formula, symmetry, system, method, "shortest Sn–In bond length, q = 0 [angstrom]", "Sn off-site displacement, q = 0 [angstrom]"
zincblende indium(III) antimonide, F-43m, Sn(Sb), hybrid DFT (HSE06), 2.76, 0.00